DFT results

According to DFT-LDA, WAs2 [I4/mmm] has a density of states N(E) averaged over approximately EF ± 0.2 eV of 0.639 states/eV per atom.

According to revPBE, monoclinic Ni2Cu3 [C2/m] (-2% isotropic strain within the (001) plane) (remark: doubtful) has a density of states N(E) averaged over approximately EF ± 0.2 eV of 0.748 states/eV per atom.

According to r2SCAN meta-GGA, monoclinic CrCoNi2B4 [Pm] (-0.75% isotropic strain within the (001) plane) has a density of states N(E) averaged over approximately EF ± 0.2 eV of 0.503 states/eV per atom.

At the DFT (PBE) level, cubic Laves phase ZrIr2 shows a density of states N(E) averaged over approximately EF ± 0.2 eV of 0.957 states/eV per atom.

According to PBE+D3, orthorhombic Cu6AlGe [Pmm2] (-2% isotropic strain within the (100) plane) has a density of states N(E) averaged over approximately EF ± 0.2 eV of 0.265 states/eV per atom.

At the DFT (PBE) level, tetragonal ScCu2 [I4/mmm] (-1.6% isotropic strain within the (001) plane) shows a density of states N(E) averaged over approximately EF ± 0.2 eV of 0.407 states/eV per atom, an average Fermi velocity of 4.856 10⁵ m/s, an E_strain of 3.598 meV atom⁻¹ and an average in-plane stress (tensile positive) of -2.398 GPa.

At the PBE+D3(BJ) level, hexagonal TaMoS4 [P-6m2] (+1% isotropic strain within the (0001) plane) shows a density of states N(E) averaged over approximately EF ± 0.2 eV of 0.394 states/eV per atom, an E_strain of 2.784 meV atom⁻¹ and an average in-plane stress (tensile positive) of 2.638 GPa.

At the rSCAN level, TiSiC2 [Pmm2] shows a density of states N(E) averaged over approximately EF ± 0.2 eV of 0.336 states/eV per atom and an average Fermi velocity of 5.263 10⁵ m/s.

At the r2SCAN meta-GGA level, monoclinic FeNi3B4 [Cm] shows a density of states N(E) averaged over approximately EF ± 0.2 eV of 0.329 states/eV per atom, a near-EF spin polarization of -11.59 % and a maximum spin magnetic moment on a single atom of 1.487 Bohr magnetons.

According to DFT-LDA, hexagonal Mn6SnBi [P-6m2] ((11-20) plane strained biaxially by -3%, remaining dimensions unchanged) (remark: doubtful) has a density of states N(E) averaged over approximately EF ± 0.2 eV of 0.922 states/eV per atom and a near-EF spin polarization of 4.28 %.

According to DFT (PBE), B2 NiSi has a density of states N(E) averaged over approximately EF ± 0.2 eV of 0.325 states/eV per atom, an average Fermi velocity of 6.823 10⁵ m/s and an E − E(P213) of 122.1 meV atom⁻¹.

According to DFT (PBE), Sr2RhO2S2 [I4/mmm] has a density of states N(E) averaged over approximately EF ± 0.2 eV of 0.711 states/eV per atom, a near-EF spin polarization of -51.55 % and a maximum spin magnetic moment on a single atom of 0.607 Bohr magnetons.

At the r2SCAN meta-GGA level, trigonal CaPb2Bi2 [P-3m1] shows a density of states N(E) averaged over approximately EF ± 0.2 eV of 0.283 states/eV per atom.

According to PBE+D4, BiS3 [R3m] has a density of states N(E) averaged over approximately EF ± 0.2 eV of 0.546 states/eV per atom and an average Fermi velocity of 3.962 10⁵ m/s.

At the DFT (PBEsol) level, Li2MgPb [Fm-3m] shows a density of states N(E) averaged over approximately EF ± 0.2 eV of 0.247 states/eV per atom and an average Fermi velocity of 8.490 10⁵ m/s.

At the LAK level, TiTaNb2 [Pmmm] (on the lattice of TiTaW2) shows a density of states N(E) averaged over approximately EF ± 0.2 eV of 1.371 states/eV per atom and an average Fermi velocity of 4.624 10⁵ m/s.